Calculations on electron transport in cubic ordered In0.75Al0.25As [P-43m] with HSE06+SOC yield a peak thermoelectric power factor per relaxation time at 300 K of 0.95 ×10¹⁰ W/(m K² s), a peak thermoelectric power factor per relaxation time at 600 K of 2.6 ×10¹⁰ W/(m K² s) and a peak thermoelectric power factor per relaxation time at 900 K of 4.7 ×10¹⁰ W/(m K² s).

With r2SCAN and HSE06, we obtain for wurtz-kesterite Ag2FeSiS4 a wavenumber of the most intense infrared band of 495 cm⁻¹, a maximum IR mode intensity of 662 km/mol, a total integrated IR intensity of 2598 km/mol and a highest polar LO phonon frequency of 531 cm⁻¹.

Calculations on Ag2GeTeS2 [Imm2] with r2SCAN+rVV10 and r2SCAN yield a stiffness coefficient c11 of 78.2 GPa, a stiffness coefficient c12 of 40.2 GPa, a stiffness coefficient c13 of 50.4 GPa, a stiffness coefficient c22 of 80.6 GPa, a stiffness coefficient c23 of 50.5 GPa and a stiffness coefficient c33 of 69.9 GPa.

With HSE06+SOC, we obtain for holes in Na2BaMg(PO4)2 [P-3] a S at carrier concentration 1e+18 cm⁻³ and T = 600 K of 836 uV/K, a S at carrier concentration 1e+19 cm⁻³ and T = 600 K of 638 uV/K, a S at carrier concentration 1e+20 cm⁻³ and T = 600 K of 439 uV/K and a S at carrier concentration 1e+21 cm⁻³ and T = 600 K of 241 uV/K.

Calculations on monoclinic Hf2 S6 Te1 [C2/m] with r2SCAN+rVV10 (remark: without LO-TO splitting) yield a highest phonon wavenumber at q = 0 (without LO–TO splitting) of 328 cm⁻¹.

Calculations on CaMg2SbAs [P3m1] with r2SCAN+rVV10 and r2SCAN (remark: signs depend on the cell's orientation) yield a piezo constant e15 of -0.06 C m⁻², a piezo constant e22 of 0.06 C m⁻², a piezo constant e31 of -0.03 C m⁻² and a piezo constant e33 of -0.02 C m⁻².

Calculations on perovskite CuSeO3 (temperature: 600 K) with r2SCAN yield a median mean free path of heat-carrying phonons of 11 nm, a median velocity of the phonons responsible for heat conduction of 2.4 km/s and a thermal-conductivity-weighted median phonon lifetime of 4.0 ps.

Calculations on orthorhombic Cs1 Fe2 Se3 [Cmcm] with r2SCAN+rVV10 yield a root-mean-square displacement of selenium atoms along a at 298 K of 0.132 Å, an rms displacement of Se along the b axis at 298 K of 0.145 Å and an rms thermal displacement of Se atoms parallel to c at 298 K of 0.113 Å.

With r2SCAN, we obtain for orthorhombic Ca1 Rh2 Y1 Zn1 [Imm2] a per-axis rms displacement of Ca atoms from equilibrium at 298 K of 0.097 Å, a per-axis rms displacement of Y atoms from equilibrium at 298 K of 0.095 Å, a per-axis rms displacement of Rh atoms from equilibrium at 298 K of 0.097 Å and a per-axis rms displacement of Zn atoms from equilibrium at 298 K of 0.100 Å.

With HSE06+SOC, we obtain for holes in Ag2GaBSe4 [I-4] a S at carrier concentration 1e+18 cm⁻³ and T = 300 K of 541 uV/K, a S at carrier concentration 1e+19 cm⁻³ and T = 300 K of 352 uV/K, a S at carrier concentration 1e+20 cm⁻³ and T = 300 K of 206 uV/K and a S at carrier concentration 1e+21 cm⁻³ and T = 300 K of 89 uV/K.

With r2SCAN+rVV10, we obtain for SiAsSe [Pnna] (remark: without LO-TO splitting) a highest phonon wavenumber at q = 0 (without LO–TO splitting) of 495 cm⁻¹.

Calculations on Na2[B(OH)4]Cl [P4/nmm] with r2SCAN yield a formation enthalpy of -1.71 eV/atom.

With HSE06, we obtain for cubic Ba2 Ga1 Nb1 O6 [Fm-3m] an ion-clamped dielectric constant of 4.48, a refr. index of 2.12, a birefringence Δn of 0.000, a below-gap reflectance of 0.128 and an electronic polarizability of 16.8 Å³ per formula unit.

With r2SCAN, we obtain for monoclinic B1 Rb1 S3 [P21/c] a mean LO phonon frequency ωLO of 15 meV.

Calculations on monoclinic Sc1 Se2 [C2/m] (temperature: 600 K) with r2SCAN yield an ω at 50% κph accumulation of 51 cm⁻¹ and an ω at 90% κph accumulation of 143 cm⁻¹.

Calculations on cubic O4 Sc2 Sr1 [Fd-3m] (temperature: 300 K) with r2SCAN yield a phonon thermal conductivity (κph) of 7.7 W/(m·K), a κL (isotopically pure) of 7.7 W/(m·K), a lattice thermal conductivity including grain-boundary scattering (100 nm grains) of 5.5 W/(m·K), a thermal diffusivity of the lattice of 3.3 mm²/s, a volumetric heat capacity at constant volume of 2.34 MJ/(m³ K) and an anharmonic linewidth/frequency (heat-capacity-weighted, %) of 2.9.